DFT results

Task: estimate the r²SCAN result for LaIrGe2Si (space group I4mm) (remark: metallic, and in good metals electrons carry most of the heat).
Answer: electronic thermal conductivity LσT at 300 K (Wiedemann–Franz) 31 W/(m K), K/G 1.90, longitudinal sound velocity 4.77 km s⁻¹, shear wave velocity 2.66 km s⁻¹, Debye sound velocity vD 2.96 km s⁻¹, T_Debye 328 K and minimum lattice thermal conductivity 0.78 W/(m K)

Q: What does r²SCAN give for TaW5 (space group #65) (remark: metallic, and in good metals electrons carry most of the heat)?
A: The electronic thermal conductivity LσT at 300 K (Wiedemann–Franz) is 140 W/(m K), the K/G is 2.12, the longitudinal sound velocity is 5.10 km s⁻¹, the shear wave velocity is 2.74 km s⁻¹, the Debye sound velocity vD is 3.06 km s⁻¹, the T_Debye is 361 K and the minimum lattice thermal conductivity is 0.92 W/(m K).

Task: estimate the r²SCAN result for Nb5Pd4As4 (space group #87) (remark: metallic, and in good metals electrons carry most of the heat).
Answer: electronic thermal conductivity at 300 K from the Wiedemann–Franz law (PBEsol) 8.3 W/(m K), K/G 2.98, longitudinal sound velocity 5.28 km s⁻¹, shear wave velocity 2.54 km s⁻¹, Debye sound velocity vD 2.86 km s⁻¹, T_Debye 336 K and minimum lattice thermal conductivity 0.90 W/(m K)

Q: What does r²SCAN give for Sr2MgZn (space group P4/mmm) (remark: metallic, and in good metals electrons carry most of the heat)?
A: The electronic thermal conductivity LσT at 300 K (Wiedemann–Franz) is 25 W/(m K), the K/G is 1.58, the longitudinal sound velocity is 3.61 km s⁻¹, the shear wave velocity is 2.11 km s⁻¹, the Debye sound velocity vD is 2.34 km s⁻¹, the T_Debye is 218 K and the minimum lattice thermal conductivity is 0.42 W/(m K).

Q: What does r²SCAN give for NiRhZn2 (space group #225) (remark: metallic, and in good metals electrons carry most of the heat)?
A: The electronic thermal conductivity at 300 K from the Wiedemann–Franz law (PBEsol) is 170 W/(m K), the K/G is 2.62, the longitudinal sound velocity is 5.34 km s⁻¹, the shear wave velocity is 2.69 km s⁻¹, the Debye sound velocity vD is 3.02 km s⁻¹, the T_Debye is 387 K and the minimum lattice thermal conductivity is 1.1 W/(m K).

Q: What does r²SCAN give for Cu6Zn (space group R-3) (remark: metallic, and in good metals electrons carry most of the heat)?
A: The electronic thermal conductivity LσT at 300 K (Wiedemann–Franz) is 320 W/(m K), the K/G is 2.87, the longitudinal sound velocity is 5.01 km s⁻¹, the shear wave velocity is 2.45 km s⁻¹, the Debye sound velocity vD is 2.75 km s⁻¹, the T_Debye is 360 K and the minimum lattice thermal conductivity is 1.1 W/(m K).

Task: estimate the r²SCAN result for NdAu2Al2 (space group #129) (remark: metallic, and in good metals electrons carry most of the heat).
Answer: electronic thermal conductivity LσT at 300 K (Wiedemann–Franz) 35 W/(m K), K/G 2.51, longitudinal sound velocity 4.13 km s⁻¹, shear wave velocity 2.11 km s⁻¹, Debye sound velocity vD 2.36 km s⁻¹, T_Debye 258 K and minimum lattice thermal conductivity 0.63 W/(m K)

Task: estimate the r²SCAN result for VRuRhPt (space group Pmmm) (remark: metallic, and in good metals electrons carry most of the heat).
Answer: electronic thermal conductivity at 300 K from the Wiedemann–Franz law (PBEsol) 64 W/(m K), K/G 1.61, longitudinal sound velocity 6.26 km s⁻¹, shear wave velocity 3.65 km s⁻¹, Debye sound velocity vD 4.05 km s⁻¹, T_Debye 503 K and minimum lattice thermal conductivity 1.3 W/(m K)

Q: What does r²SCAN give for pentacopper silicide (space group #189) (remark: metallic, and in good metals electrons carry most of the heat)?
A: The electronic thermal conductivity LσT at 300 K (Wiedemann–Franz) is 110 W/(m K), the K/G is 3.51, the longitudinal sound velocity is 5.26 km s⁻¹, the shear wave velocity is 2.39 km s⁻¹, the Debye sound velocity vD is 2.70 km s⁻¹, the T_Debye is 355 K and the minimum lattice thermal conductivity is 1.1 W/(m K).

Q: What does r²SCAN give for Sc2Ni3P4 (space group #115) (remark: metallic, and in good metals electrons carry most of the heat)?
A: The electronic thermal conductivity LσT at 300 K (Wiedemann–Franz) is 25 W/(m K), the K/G is 1.82, the longitudinal sound velocity is 7.16 km s⁻¹, the shear wave velocity is 4.03 km s⁻¹, the Debye sound velocity vD is 4.48 km s⁻¹, the T_Debye is 555 K and the minimum lattice thermal conductivity is 1.5 W/(m K).

Q: What does r²SCAN give for W3Mo (space group Cmcm) (remark: metallic, and in good metals electrons carry most of the heat)?
A: The electronic thermal conductivity LσT at 300 K (Wiedemann–Franz) is 130 W/(m K), the K/G is 2.03, the longitudinal sound velocity is 5.49 km s⁻¹, the shear wave velocity is 3.00 km s⁻¹, the Debye sound velocity vD is 3.34 km s⁻¹, the T_Debye is 396 K and the minimum lattice thermal conductivity is 1.0 W/(m K).

Q: What does r²SCAN give for SmPdTl (space group #189) (remark: metallic, and in good metals electrons carry most of the heat)?
A: The electronic thermal conductivity LσT at 300 K (Wiedemann–Franz) is 14 W/(m K), the K/G is 2.89, the longitudinal sound velocity is 3.42 km s⁻¹, the shear wave velocity is 1.66 km s⁻¹, the Debye sound velocity vD is 1.87 km s⁻¹, the T_Debye is 196 K and the minimum lattice thermal conductivity is 0.47 W/(m K).

Q: What does r²SCAN give for MgNi3Si6 (space group #166) (remark: metallic, and in good metals electrons carry most of the heat)?
A: The electronic thermal conductivity LσT at 300 K (Wiedemann–Franz) is 78 W/(m K), the K/G is 1.87, the longitudinal sound velocity is 7.21 km s⁻¹, the shear wave velocity is 4.03 km s⁻¹, the Debye sound velocity vD is 4.48 km s⁻¹, the T_Debye is 552 K and the minimum lattice thermal conductivity is 1.5 W/(m K).

Task: estimate the r²SCAN result for LaRu2Ga2B (space group #123) (remark: metallic, and in good metals electrons carry most of the heat).
Answer: electronic thermal conductivity LσT at 300 K (Wiedemann–Franz) 28 W/(m K), K/G 1.44, longitudinal sound velocity 5.84 km s⁻¹, shear wave velocity 3.51 km s⁻¹, Debye sound velocity vD 3.88 km s⁻¹, T_Debye 453 K and minimum lattice thermal conductivity 1.1 W/(m K)

Task: estimate the r²SCAN result for Mg2Pd3Sn2 (space group R3m) (remark: metallic, and in good metals electrons carry most of the heat).
Answer: electronic thermal conductivity LσT at 300 K (Wiedemann–Franz) 58 W/(m K), K/G 2.78, longitudinal sound velocity 4.42 km s⁻¹, shear wave velocity 2.18 km s⁻¹, Debye sound velocity vD 2.45 km s⁻¹, T_Debye 276 K and minimum lattice thermal conductivity 0.70 W/(m K)

Task: estimate the r²SCAN result for trititanium aluminide (space group #59) (remark: metallic, and in good metals electrons carry most of the heat).
Answer: electronic thermal conductivity LσT at 300 K (Wiedemann–Franz) 9.6 W/(m K), K/G 1.58, longitudinal sound velocity 6.87 km s⁻¹, shear wave velocity 4.02 km s⁻¹, Debye sound velocity vD 4.46 km s⁻¹, T_Debye 520 K and minimum lattice thermal conductivity 1.3 W/(m K)
Experimentally, Ti0.75Al0.25 (alloy, α2) has a Debye temperature of 495 K (calorimetric, low-temperature calorimetry).

Q: What does r²SCAN give for Ba2Mg (space group #139) (remark: metallic, and in good metals electrons carry most of the heat)?
A: The electronic thermal conductivity at 300 K from the Wiedemann–Franz law (PBEsol) is 14 W/(m K), the K/G is 1.46, the longitudinal sound velocity is 2.65 km s⁻¹, the shear wave velocity is 1.59 km s⁻¹, the Debye sound velocity vD is 1.76 km s⁻¹, the T_Debye is 141 K and the minimum lattice thermal conductivity is 0.24 W/(m K).

Task: estimate the r²SCAN result for NiCuSn4 (space group #123) (remark: metallic, and in good metals electrons carry most of the heat).
Answer: electronic thermal conductivity LσT at 300 K (Wiedemann–Franz) 66 W/(m K), K/G 3.44, longitudinal sound velocity 3.82 km s⁻¹, shear wave velocity 1.75 km s⁻¹, Debye sound velocity vD 1.97 km s⁻¹, T_Debye 212 K and minimum lattice thermal conductivity 0.53 W/(m K)

Q: What does r²SCAN give for Mg8Rh4B (space group #227) (remark: metallic, and in good metals electrons carry most of the heat)?
A: The electronic thermal conductivity LσT at 300 K (Wiedemann–Franz) is 23 W/(m K), the K/G is 2.69, the longitudinal sound velocity is 5.20 km s⁻¹, the shear wave velocity is 2.59 km s⁻¹, the Debye sound velocity vD is 2.91 km s⁻¹, the T_Debye is 335 K and the minimum lattice thermal conductivity is 0.87 W/(m K).

Q: What does r²SCAN give for Ti2WNi (space group #123) (remark: metallic, and in good metals electrons carry most of the heat)?
A: The electronic thermal conductivity LσT at 300 K (Wiedemann–Franz) is 30 W/(m K), the K/G is 3.16, the longitudinal sound velocity is 5.19 km s⁻¹, the shear wave velocity is 2.45 km s⁻¹, the Debye sound velocity vD is 2.76 km s⁻¹, the T_Debye is 335 K and the minimum lattice thermal conductivity is 0.94 W/(m K).

Task: estimate the r²SCAN result for Ti4AuC2S (space group #187) (remark: metallic, and in good metals electrons carry most of the heat).
Answer: electronic thermal conductivity LσT at 300 K (Wiedemann–Franz) 10 W/(m K), K/G 2.07, longitudinal sound velocity 6.44 km s⁻¹, shear wave velocity 3.49 km s⁻¹, Debye sound velocity vD 3.90 km s⁻¹, T_Debye 491 K and minimum lattice thermal conductivity 1.3 W/(m K)

Q: What does r²SCAN give for PdAg3 (space group #139) (remark: metallic, and in good metals electrons carry most of the heat)?
A: The electronic thermal conductivity LσT at 300 K (Wiedemann–Franz) is 430 W/(m K), the K/G is 3.39, the longitudinal sound velocity is 3.96 km s⁻¹, the shear wave velocity is 1.82 km s⁻¹, the Debye sound velocity vD is 2.05 km s⁻¹, the T_Debye is 240 K and the minimum lattice thermal conductivity is 0.65 W/(m K).

Task: estimate the r²SCAN result for YScIrZn (space group #216) (remark: metallic, and in good metals electrons carry most of the heat).
Answer: electronic thermal conductivity LσT at 300 K (Wiedemann–Franz) 36 W/(m K), K/G 3.22, longitudinal sound velocity 4.31 km s⁻¹, shear wave velocity 2.02 km s⁻¹, Debye sound velocity vD 2.28 km s⁻¹, T_Debye 253 K and minimum lattice thermal conductivity 0.65 W/(m K)

Q: What does r²SCAN give for Ta3Al2Si4 (space group #5) (remark: metallic, and in good metals electrons carry most of the heat)?
A: The electronic thermal conductivity LσT at 300 K (Wiedemann–Franz) is 59 W/(m K), the K/G is 1.34, the longitudinal sound velocity is 6.38 km s⁻¹, the shear wave velocity is 3.90 km s⁻¹, the Debye sound velocity vD is 4.31 km s⁻¹, the T_Debye is 519 K and the minimum lattice thermal conductivity is 1.3 W/(m K).